DFT results

r2SCAN+U+rVV10 run on Ca₃MnBr₈ [R3̄m] finished: nearest-neighbour bond length d(Mn–Br) = 2.73 Å, nearest-neighbour bond length d(Ca–Br) = 2.86 Å
r2SCAN run on Mg₈Ga [I4/mmm] finished: shortest Mg–Mg distance = 3.03 Å, nearest-neighbour bond length d(Mg–Ga) = 3.07 Å
r2SCAN run on ordered CuGa₀.₇₅Al₀.₂₅Se₂ [P1] finished: nearest-neighbour bond length d(Cu–Se) = 2.40 Å, nearest-neighbour bond length d(Al–Se) = 2.41 Å, nearest-neighbour bond length d(Ga–Se) = 2.43 Å
r2SCAN+rVV10 run on ZrTe₂ (zirconium ditelluride) [P6₃mc] finished: nearest-neighbour bond length d(Zr–Te) = 2.90 Å
r2SCAN+U run on La₂Ni₂O₅ [C2/c] finished: nearest-neighbour bond length d(Ni–O) = 1.86 Å, nearest-neighbour bond length d(La–O) = 2.39 Å
r2SCAN+rVV10 run on Sr₂CuAg [R3m] finished: nearest-neighbour bond length d(Cu–Ag) = 2.58 Å, nearest-neighbour bond length d(Sr–Ag) = 3.26 Å, nearest-neighbour bond length d(Sr–Cu) = 3.26 Å
r2SCAN run on La₃InO₆ [Cmc2₁] finished: nearest-neighbour bond length d(In–O) = 2.03 Å, nearest-neighbour bond length d(La–O) = 2.37 Å
r2SCAN+rVV10 run on NiCrSe₄ [P2/m] finished: nearest-neighbour bond length d(Ni–Se) = 2.37 Å, nearest-neighbour bond length d(Cr–Se) = 2.47 Å
r2SCAN run on defect chalcopyrite ZnGa2Se4 [I-4] finished: nearest-neighbour bond length d(Ga–Se) = 2.42 Å, nearest-neighbour bond length d(Zn–Se) = 2.47 Å
r2SCAN run on GdAl2Si2 [P-3m1] finished: nearest-neighbour bond length d(Al–Si) = 2.50 Å, nearest-neighbour bond length d(Gd–Si) = 2.99 Å
r2SCAN run on Al₂SiO₅ [Pnnm] finished: nearest-neighbour bond length d(Si–O) = 1.62 Å, nearest-neighbour bond length d(Al–O) = 1.82 Å
r2SCAN run on LaCo₂AsN [Cmcm] finished: nearest-neighbour bond length d(Co–N) = 1.89 Å, nearest-neighbour bond length d(Co–As) = 2.40 Å, nearest-neighbour bond length d(La–N) = 2.61 Å